Calculated properties

Within GGA-PBEsol, a neutral molybdenum-site vacancy (V_Mo) (next to 5 Se and 1 Te) in a sheet of ZrMo₂Se₄Te₂ (27 atoms per supercell) (remark: doubtful) is found to have a work function φ of 4.93 eV.

A neutral Sb vacancy in Mg2ScSbO6 in R3 (40-atom cell) was studied in DD-r²SCANH, where its calculated HOMO-LUMO energy gap ΔEHL equals 2.170 eV, its net μ_spin per cell equals 5 Bohr magnetons and its largest local spin magnetic moment μ_spin equals 0.725 Bohr magnetons.

Mg2Ge3O8 in P63mc was studied in r²SCAN, where its cell parameter a equals 5.749 Å and its unit-cell parameter c equals 9.318 Å.

CsMgKTe₂ in C2/m, no. 12 was studied in r²SCAN, where its electron band mass equals 0.28 m_e.

A neutral germanium-site vacancy (V_Ge) (site 1 of 3) in Ti₃Nb₃Ge₄ in Amm2, no. 38 (40 atoms per supercell) was studied in HSE, where its density of electronic states g(E) within roughly 0.4 eV on either side of the Fermi level equals 0.360 states/eV per atom.

A neutral magnesium-site vacancy (V_Mg) in MgHgSe₂ in P2₁/m, no. 11 (32 atoms per supercell) was studied in GGA-PBEsol, where its calculated widest band gap in the vicinity of the Fermi level equals 0.401 eV and its calculated HOMO-LUMO energy gap ΔEHL equals 0.000 eV.

Within PBEsol+DMFT, the (100) facet of MnFe₃ in I4/mmm, no. 139 (3.4 Å thick film) is found to have a highest long-lived on-site d-electron moment in the paramagnetic (PM) phase of 3.782 Bohr magnetons and a largest instantaneous d-electron local moment of 3.887 Bohr magnetons.

MnAl₅ in P2₁/m, no. 11 was studied in r²SCAN, where its cell parameter a equals 3.137 Å, its b equals 8.333 Å and its unit-cell parameter c equals 6.953 Å.

Within HSE12s, the (11-20) surface of MgCdZn3Te5 in R3m (8.8 Å film) is found to have a calculated band-gap energy of 2.71 eV.

Within LDA, a chlorine-for-phosphorus substitution (Cl_P) in V₃P in Pm-3n, no. 223 (1-in-8 replacement) is found to have a density of electronic states g(E) within roughly 0.4 eV on either side of the Fermi level of 0.651 states/eV per atom.

Ga₂CrAlO₆ in R3, no. 146 was studied in GGA-PBEsol, where its ΔHf equals -2.25 eV atom⁻¹.

Within r²SCAN-L, Pd₆Al in R-3, no. 148 is found to have a density of electronic states g(E) within roughly 0.4 eV on either side of the Fermi level of 1.039 states/eV per atom.

Neutral argon in an interstitial position (Arᵢ) in Y₂Pd₅Si₂ in P4/mmm, no. 123 (36 atoms per supercell) was studied in r²SCAN, where its density of electronic states g(E) within roughly 0.4 eV on either side of the Fermi level equals 0.311 states/eV per atom.

Within r²SCAN, Mn substituting for Co in Mo2IrCo in P4/mmm (1 in 8) is found to have an energy of substitution of 0.40 eV.

A ruthenium-for-nickel substitution (Ru_Ni) in L10 NiPt in P4/mmm, no. 123 (1-in-16 replacement) was studied in r²SCAN, where its cell parameter a equals 2.706 Å, its unit-cell parameter c equals 3.610 Å, its average distance from the dopant site to its 12 nearest neighbors equals 2.670 Å and its lattice volume change on a per-atom basis equals 0.782 %.

Nb₂Mo₃N₅ in P-6m2, no. 187 was studied in PBEsol+DMFT, where its highest long-lived on-site d-electron moment in the paramagnetic (PM) phase equals 0.121 Bohr magnetons and its largest instantaneous d-electron local moment equals 1.690 Bohr magnetons.